Task: estimate the LDA result for a Cd2OS(110) slab in I-42d, no. 122 (7.7 Å thick film).
Answer: electron affinity χ 5.10 eV

Q: What does r²SCAN give for As_In in Ni3In in Pm-3m, no. 221 (1 in every 8 substituted)?
A: The density of electronic states g(E) within roughly 0.4 eV on either side of the Fermi level is 0.734 states/eV per atom, the spin polarisation of the electronic states near the Fermi level is -44.88 %, the total magnetic moment per cell is 6.234 μB and the maximum spin magnetic moment on a single atom is 0.299 μB.

Q: What does PBEsol give for the (010) surface of Pt2GeSi2 in P21/m (7.2 Å film)?
A: The density of electronic states g(E) within roughly 0.2 eV on either side of the Fermi level is 0.548 states/eV per atom.

Q: What does AM05 give for a neutral Sb vacancy (next to 1 Al and 3 Ga) in Ga2AlSb3 in Cm (36-atom cell, from the pure elements) (remark: doubtful: it includes the strain energy of another functional's geometry)?
A: The E_form is 2.77 eV.

Q: What does PBEsol give for a KSnF3(10-11) slab in R-3, no. 148 (5.3 Å thick film)?
A: The specific surface energy is 0.26 J/m^2.

Task: estimate the PBEsol result for a neutral As vacancy (site 1 of 2) in In8N3As5 in I-4m2 (32-atom cell, from the pure elements).
Answer: E_form 1.09 eV

Q: What does HSE06 give for a wurtzite MgS(11-20) slab (14.1 Å thick film)?
A: The calculated direct band gap is 4.527 eV.

Task: estimate the r²SCAN result for an Y6Al2N(111) slab in Fm-3m, no. 225 (16.4 Å thick film).
Answer: density of electronic states g(E) within roughly 0.2 eV on either side of the Fermi level 0.903 states/eV per atom

Task: estimate the r2SCAN+SOC result for Zn_Sn (site 1 of 2) in AuAg12Sn3 in Amm2, no. 38 (1 in every 6 substituted).
Answer: density of electronic states g(E) within roughly 0.4 eV on either side of the Fermi level 0.288 states/eV per atom

Q: What does HSE06 give for a KLi2F3(100) slab in I4/mmm, no. 139 (9.4 Å thick film)?
A: The specific surface energy is 0.41 J/m^2.

Q: What does HSEsol give for a (001) slab of MnSi2 (ca. 15 Å thick, outermost silicon exchanged for gold)?
A: The density of electronic states g(E) within roughly 0.2 eV on either side of the Fermi level is 0.296 states/eV per atom, the spin polarisation of the electronic states near the Fermi level is 2.63 % and the maximum spin magnetic moment on a single atom is 3.325 μB.

Task: estimate the r2SCAN+SOC result for Ti_Ge in stannite Cu2ZnGeSe4 in I-42m, no. 121 (1 in every 4 substituted).
Answer: energy of substitution -2.26 eV

Task: estimate the PBEsol result for a LaCO(010) slab in C2/m, no. 12 (7.9 Å thick film).
Answer: average nearest-neighbor distance 1.937 angstrom, film thickness (nucleus to nucleus) 6.023 angstrom and shortest nearest-neighbor distance 1.261 angstrom

Task: estimate the HSE06 result for a neutral P-on-Pd antisite in LaPd4P2 in P42/mnm (28-atom cell).
Answer: density of electronic states g(E) within roughly 0.4 eV on either side of the Fermi level 0.370 states/eV per atom

Q: What does PBEsol give for a BaPdCuSi(11-20) slab in R3m, no. 160 (4.2 Å thick film)?
A: The density of electronic states g(E) within roughly 0.2 eV on either side of the Fermi level is 0.855 states/eV per atom.

Task: estimate the HSE06 result for SrAs in P-6m2.
Answer: calculated largest energy gap near the Fermi level 0.567 eV and calculated HOMO-LUMO gap 0.567 eV